amorphous In-Zn-O with In:Zn = 1:5, Zn atom (neighbours O at 1.91, 1.97, 2.00 and 2.04 Å; nearest metal Zn at 2.66 Å), melt-quench model no. 4, without defects by r²SCAN (remark: not checked against measurements; a learned potential made the glass) → initial-state Zn 1s binding-energy shift (relative to its element's mean in the defect-free film) -0.09 eV
amorphous phase of In-Ga-Zn-O with 1:1:4 cation stoichiometry, Zn atom (bonded to 4 O; to 5 O without the defect; 2.64 Å from the defect) at an O vacancy holding one H (charge +1; as H on metal; the missing O was bonded to 1 In, 1 Ga and 2 Zn; nearest metals Ga at 1.8 Å, Zn at 2.0 Å, In at 2.5 Å, Zn at 2.6 Å and Ga at 3.2 Å) by r²SCAN (remark: not checked against measurements; a learned potential made the glass; without the cell's charged background, about 0.2 eV higher per unit of positive charge; with the core hole its sign may differ) → initial-state Zn 1s binding-energy shift (relative to its element's mean in the defect-free film) 0.61 eV, initial-state Zn 1s binding-energy shift (relative to the same atom without the defect) 0.45 eV
amorphous In-Zn-O with In:Zn = 2:1, Zn atom (bonded to 4 O; to 5 O without the defect; 2.24 Å from the defect) at an O vacancy holding one H (charge +1; as H on metal; the missing O was bonded to 3 In and 1 Zn; nearest metals In at 2.0 Å, Zn at 2.2 Å, In at 2.2 Å, In at 2.7 Å and Zn at 3.3 Å) by r²SCAN (remark: not checked against measurements; a learned potential made the glass; without the cell's charged background, about 0.2 eV higher per unit of positive charge; with the core hole its sign may differ) → initial-state Zn 1s binding-energy shift (relative to its element's mean in the defect-free film) 0.14 eV, initial-state Zn 1s binding-energy shift (relative to the same atom without the defect) 0.51 eV
amorphous Ga-Zn oxide (Ga:Zn = 1:2), Zn atom (bonded to 4 O; 3.46 Å from the defect) at an O vacancy (charge +2; the missing O was bonded to 1 Ga and 2 Zn; nearest metals Zn at 2.4 Å, Ga at 2.4 Å, Zn at 3.0 Å, Zn at 3.2 Å and Zn at 3.5 Å) by r²SCAN (remark: not checked against measurements; a learned potential made the glass; without the cell's charged background, about 0.2 eV higher per unit of positive charge; with the core hole its sign may differ) → initial-state Zn 1s binding-energy shift (relative to its element's mean in the defect-free film) 0.06 eV, initial-state Zn 1s binding-energy shift (relative to the same atom without the defect) 0.21 eV
amorphous Ga-Zn oxide (Ga:Zn = 1:1), Zn atom (bonded to 4 O; 3.82 Å from the defect) at an O vacancy (charge 0; the missing O was bonded to 2 Ga and 1 Zn; nearest metals Zn at 1.4 Å, Ga at 1.7 Å, Ga at 3.0 Å, Ga at 3.1 Å and Ga at 3.4 Å) by r²SCAN (remark: not checked against measurements; a learned potential made the glass; with the core hole its sign may differ) → initial-state Zn 1s binding-energy shift (relative to its element's mean in the defect-free film) 1.16 eV, initial-state Zn 1s binding-energy shift (relative to the same atom without the defect) 0.10 eV
amorphous phase of In-Ga-Zn-O with 5:1:6 cation stoichiometry, Zn atom (bonded to 4 O; 3.89 Å from the defect) at interstitial H (charge -1; as H on metal; nearest metals Zn at 1.6 Å, In at 2.0 Å, In at 3.3 Å, In at 3.3 Å and Zn at 3.4 Å) by r²SCAN (remark: not checked against measurements; a learned potential made the glass; usually not the lowest form at this charge; without the cell's charged background, about 0.2 eV higher per unit of positive charge; with the core hole its sign may differ) → initial-state Zn 1s binding-energy shift (relative to its element's mean in the defect-free film) 0.16 eV, initial-state Zn 1s binding-energy shift (relative to the same atom without the defect) 0.02 eV
amorphous Ga-Zn-O with Ga:Zn = 2:1, Zn atom (bonded to 6 O; 3.85 Å from the defect) at an O vacancy (charge +2; the missing O was bonded to 3 Ga and 1 Zn; nearest metals Ga at 2.4 Å, Ga at 2.4 Å, Ga at 2.5 Å, Zn at 2.7 Å and Zn at 3.0 Å) by r²SCAN (remark: not checked against measurements; a learned potential made the glass; includes a lasting rearrangement of the glass; without the cell's charged background, about 0.2 eV higher per unit of positive charge; with the core hole its sign may differ) → initial-state Zn 1s binding-energy shift (relative to its element's mean in the defect-free film) -0.21 eV, initial-state Zn 1s binding-energy shift (relative to the same atom without the defect) 0.14 eV
amorphous Ga-Zn-O with Ga:Zn = 1:5, Zn atom (bonded to 4 O; 3.96 Å from the defect) at an O vacancy holding two H (charge +2; as one H on metal and a hydroxyl; the missing O was bonded to 1 Ga and 3 Zn; nearest metals Ga at 1.8 Å, Zn at 1.9 Å, Zn at 2.5 Å, Ga at 3.2 Å and Zn at 3.2 Å) by r²SCAN (remark: not checked against measurements; a learned potential made the glass; without the cell's charged background, about 0.2 eV higher per unit of positive charge; with the core hole its sign may differ) → initial-state Zn 1s binding-energy shift (relative to its element's mean in the defect-free film) 0.08 eV, initial-state Zn 1s binding-energy shift (relative to the same atom without the defect) -0.04 eV
amorphous phase of In-Ga-Zn-O with 2:1:1 cation stoichiometry, Zn atom (neighbours O at 1.99, 2.02, 2.04, 2.05 and 2.15 Å; nearest metal Ga at 2.75 Å), melt-quench model no. 8, without defects by r²SCAN (remark: not checked against measurements; a learned potential made the glass) → initial-state Zn 1s binding-energy shift (relative to its element's mean in the defect-free film) -0.62 eV
amorphous In-Zn-O with In:Zn = 1:3, Zn atom (bonded to 4 O; 2.85 Å from the defect) at an O vacancy holding one H (charge +1; as H on metal; the missing O was bonded to 1 In and 3 Zn; nearest metals Zn at 1.8 Å, In at 2.1 Å, Zn at 2.5 Å, Zn at 2.6 Å and Zn at 2.9 Å) by r²SCAN (remark: not checked against measurements; a learned potential made the glass; without the cell's charged background, about 0.2 eV higher per unit of positive charge; with the core hole its sign may differ) → initial-state Zn 1s binding-energy shift (relative to its element's mean in the defect-free film) 0.52 eV, initial-state Zn 1s binding-energy shift (relative to the same atom without the defect) 0.13 eV
amorphous phase of In-Ga-Zn-O with 1:2:1 cation stoichiometry, Zn atom (bonded to 5 O; 3.62 Å from the defect) at an O vacancy with one H 3.9 Å away (charge -1; as H on metal; the missing O was bonded to 1 In, 2 Ga and 1 Zn; the metals nearest to the vacant site are Ga at 1.8 Å, In at 2.0 Å, In at 2.2 Å, Zn at 2.5 Å and In at 3.2 Å) by r²SCAN (remark: not checked against measurements; a learned potential made the glass; the structure isn't a minimum in HSE06; metals trap two of the electrons, and in HSE06 such forms are almost never as stable as charge +1; without the cell's charged background, about 0.2 eV higher per unit of positive charge; with the core hole its sign may differ) → initial-state Zn 1s binding-energy shift (relative to its element's mean in the defect-free film) -0.71 eV, initial-state Zn 1s binding-energy shift (relative to the same atom without the defect) -0.36 eV